monoclinic LaYO3 (lanthanum yttrium oxide) (P21/m), (010) slab, slab thickness = 7.5 Å; DFT-r2SCAN; VBM depth below vacuum: 4.41 eV
monoclinic PtSSe (P21/m), two-dimensional structure, layer count 2; rev-vdW-DF2; electron affinity χ: 4.75 eV
reidite (ZrSiO4) (I41/a), (001) surface, 5.2 Å film; HSE06@PBE; calculated Eg (direct): 6.266 eV
Ga3Al2P5 (R3m), (11-20) surface, 3.9 Å film; optB88-vdW; electron affinity χ: 3.74 eV
trigonal InGaAlAs3 (indium gallium aluminum arsenide) (P3m1), (11-20) slab, slab thickness = 8.3 Å; PBE+D3(BJ); electron affinity χ: 3.92 eV
monoclinic PtPdMg2 intermetallic (C2/m), (010) slab, slab thickness = 7.5 Å; DFT-r2SCAN (remark: doubtful: it includes the strain energy of another functional's geometry); surface energy γ: 1.20 J m-2
rhombohedral Hf5C2N3(100) (R-3m), slab thickness = 8.4 Å; DFT-PBE; density of states within about 0.2 eV of the Fermi energy: 0.454 states/eV per atom
beta-Zr2N2S, Zr_i^0 center, 40 atoms per supercell, pure elements as reference; DFT-PBE (remark: doubtful: it includes the strain energy of another functional's geometry); E_form: 4.83 eV
RuNiGe2 (P4/mmm); DFT-PBE; mean atomic volume: 13.5 Å^3/atom
hexagonal AlHfN2F(11-20) (P-6m2), slab thickness = 11.6 Å; DFT-PBE; surface energy γ: 1.12 J m-2
orthorhombic Ta2TiC3 (tantalum titanium carbide) (Immm), (001) slab, slab thickness = 9.4 Å; BLYP (remark: doubtful: it includes the strain energy of another functional's geometry); surface energy γ: 3.01 J m-2
CuAu-ordered AlGaN2; HSE06@PBE; calculated bandgap: 3.95 eV
BaHg (R-3m); DFT-PBEsol; a: 5.779 angstrom; unit-cell edge length c: 7.087 angstrom; mean nearest-neighbour distance: 3.539 angstrom; average distance from Ba to its 8 nearest neighbors: 3.540 angstrom
tetragonal MgPb2O3 (magnesium lead oxide) (P4mm); rev-vdW-DF2 (remark: doubtful); unit-cell edge length c: 13.67 angstrom
rhombohedral Fe3Co2 intermetallic (R-3m), (0001) slab, slab thickness = 8.2 Å; DFT-PBE; total magnetic moment per atom: 2.29 μ_B/atom
rhombohedral HfZrC2 (hafnium zirconium carbide) (R-3m), Hf_i^0 center, 28 atoms per supercell, pure elements as reference; DFT-PBE; E_form: 10.15 eV
trigonal Cu2GaAlO4 (copper gallium aluminum oxide) (P-3m1), (11-20) slab, slab thickness = 4.4 Å; r2SCAN+D3(BJ)-ATM; electron affinity χ: 3.51 eV
orthorhombic TaNbO5 (tantalum niobium oxide) (Pmn21); HSEsol; calculated largest eigenvalue gap in the neighborhood of the Fermi level: 3.374 eV; calculated E_gap (HOMO-LUMO): 3.374 eV
CrSBr, two-dimensional structure; DFT-HSE06; electron affinity χ: 4.90 eV
W2MoS6 (tungsten molybdenum sulfide), Mo_S^0 center (next to 2 Mo and 1 W) in a sheet, 27 atoms/cell; DFT-PBEsol (remark: doubtful); VBM depth below vacuum: 5.13 eV
trigonal In2CS (P3m1), Ti_In center (3-fold site), 12.5% Ti-doped, at a (0001) biaxial strain of +1% (ordered structure's axes); DFT-PBEsol (remark: doubtful); total spin magnetic moment of the cell: 0.486 Bohr magnetons; largest single-site spin moment (m_max): 0.266 Bohr magnetons
In2AlAs3 (P3m1), neutral In vacancy (site 2 of 2), 24-atom cell; DFT-PBE; mean outward NN displacement Δr around the defect: -0.277 angstrom; largest displacement magnitude among host-lattice atoms: 0.320 angstrom
WMoSe2Te2 (Pm), I substituting for Se (site 1 of 4), 25% I; rev-vdW-DF2; a: 6.129 angstrom; b lattice parameter: 3.439 angstrom; unit-cell edge length c: 14.22 angstrom; average distance from the dopant site to its 3 nearest neighbors: 2.855 angstrom; change in average atomic volume: 6.356 %
Mn2CuSn (Ama2), (100) surface, 6.4 Å film; DFT-PBEsol; density of states within about 0.2 eV of the Fermi energy: 0.829 states/eV per atom; degree of spin polarisation around EF: -6.05 %; largest single-site spin moment (m_max): 3.165 Bohr magnetons
monoclinic HfZrN2 (hafnium zirconium nitride) (Pm), V_N^0 center (site 1 of 6), 24 atoms/cell; DFT (LDA); density of states within about 0.4 eV of the Fermi energy: 0.319 states/eV per atom
monoclinic W3S3TeSe2 (Cm), two-dimensional structure, 1L; HSE06@PBE; calculated Eg (direct): 2.175 eV
orthorhombic Sb2Te3 (Pnma), two-dimensional structure, 1L; HSE06@PBE; electron affinity χ: 3.83 eV
rhombohedral Al2CTe(11-20) (R3m), slab thickness = 9.0 Å; DFT-PBE; electron affinity χ: 3.95 eV
zinc-blende InP (F-43m); DFT-PBEsol; calculated Eg (direct): 0.569 eV; vs observed: band gap = 1.35 eV (sphalerite, at Γ)
hexagonal Ni2Si (nickel silicide) (P-62m); DFT-PBEsol; density: 7.554 g cm⁻³; mean nearest-neighbour distance: 2.324 angstrom; a: 6.405 angstrom; unit-cell edge length c: 2.700 angstrom; average distance from Ni to its 4 nearest neighbors: 2.355 angstrom; vs observed: Ni2Si (Pnma): density = 7.4 g/cm³ (300 K)
MnP-type PdSi (Pnma), Sb_Si center, site fraction 1/16; DFT-PBE (remark: doubtful: it includes the strain energy of another functional's geometry); substitutional energy: 1.20 eV
scheelite-type NaO4I(001), slab thickness = 8.8 Å; PBE0@PBE; calculated Eg (direct): 5.202 eV